DFT results

Within HSE06, the P–P complex (P_C–P_Si) in 4H-SiC (lowest-energy configuration for each charge state) (remark: not checked against measurements) is found to have a lowest principal value of the elastic dipole (positive if it expands the crystal) (charge 0) of 13.3 eV, a middle principal value of the elastic dipole (positive if it expands the crystal) (charge 0) of 14.4 eV and a highest principal value of the elastic dipole (positive if it expands the crystal) (charge 0) of 19.8 eV.